First-principles data

Calculations on manganese iron zirconium germanide (MnFeZrGe₂) in I-4m2 (P = 1.5 GPa) with r²SCAN yield a net spin moment of 1.0 Bohr magnetons per atom. Calculations on MgV5O12 in C2 (-2% uniaxial strain along [100]) with HSE12s yield a net spin moment of 0.2 Bohr magnetons per atom. With GGA-PBEsol, we obtain for Mg4CoCu3 in P4/mmm a net spin moment of 0.1 Bohr magnetons per atom. With r²SCAN, we obtain for TiCr2AlC2 in P63/mmc (+3.38% shear strain between [11-20] and [0001]) a net spin moment of 0.5 Bohr magnetons per atom. Calculations on Cr3GaN in Cmcm (on the lattice of Ti3GaN) with HSE06 yield a net spin moment of 2.1 Bohr magnetons per atom. Measurements on MnPd2Sn (Fm-3m) find a saturation moment per atom of 1.05 μB (ground state). With MS2, we obtain for MnPd₂Sn intermetallic in Fm-3m a net spin moment of 1.1 Bohr magnetons per atom. With LDA+SOC, we obtain for CdI2-type vanadium ditelluride a net spin moment of 0.1 Bohr magnetons per atom. Calculations on LuMnAl intermetallic in Imma with r²SCAN yield a net spin moment of 0.0 Bohr magnetons per atom. With mBEEF, we obtain for FePbTeO6 in P-31c a net spin moment of 0.2 Bohr magnetons per atom. Calculations on barium calcium manganese arsenide (BaCaMn₈As₄) in P2/m with r²SCAN (remark: doubtful: the cells may be in different spin or electronic states, so their differences needn't come from the stated change) yield a net spin moment of 2.4 Bohr magnetons per atom. Calculations on bismuth ruthenium iron oxide (Bi₂RuFeO₆) in P4/mmm with LDA yield a net spin moment of 0.5 Bohr magnetons per atom. With PBEsol+SOC, we obtain for MgAg2MoSe4 in I-4 (remark: not the ground state) a net spin moment of 0.2 Bohr magnetons per atom. Calculations on nickel molybdenum oxide (Ni₂Mo₃O₈) in P6₃mc with SOGGA (remark: doubtful: a label or description may not fit the structure that was computed) yield a net spin moment of 0.3 Bohr magnetons per atom. With GGA-PBEsol, we obtain for strontium rhodium silver fluoride (SrRhAg₂F₈) in I-4m2 a net spin moment of 0.1 Bohr magnetons per atom. Calculations on La2NiAlO6 in R-3 (spins alternating (10-10) planes) with HISS yield a net spin moment of 0.0 Bohr magnetons per atom. Calculations on HfTiBr6 in P-31m (+4.5% biaxial strain in the (11-20) plane) with GGA-PBEsol (remark: doubtful: the k-mesh, or the interpolation on it, may be too coarse) yield a net spin moment of 0.1 Bohr magnetons per atom. With GGA-PBEsol, we obtain for CrGeAl₂ in I4/mmm (+5.4% [100]/[001] shear strain) a net spin moment of 0.0 Bohr magnetons per atom. With r²SCAN, we obtain for FeCo₃Au₃ intermetallic in Cm ([100] axis strained uniaxially by +1.5%) a net spin moment of 1.3 Bohr magnetons per atom. Calculations on MnPtPdSn intermetallic in F-43m (P = 4 GPa) with GGA-PBEsol yield a net spin moment of 1.0 Bohr magnetons per atom. Calculations on Pu2Rh2In in P4/mbm with LDA yield a net spin moment of 1.9 Bohr magnetons per atom. Calculations on MnRu₂PtNi₄ intermetallic in P4/mmm with LDA yield a net spin moment of 0.2 Bohr magnetons per atom. With GGA-PBEsol, we obtain for K4NiO4 in C2/m (spins alternating (110) planes) a net spin moment of 0.0 Bohr magnetons per atom. With HSE06, we obtain for VSnS3Se in Ima2 (+1% biaxial strain in the (001) plane) (remark: doubtful: the cells may be in different spin or electronic states, so their differences needn't come from the stated change) a net spin moment of 0.2 Bohr magnetons per atom. Calculations on triiron boride in I-42m (-3% equibiaxial strain in (001)) with HISS yield a net spin moment of 1.9 Bohr magnetons per atom.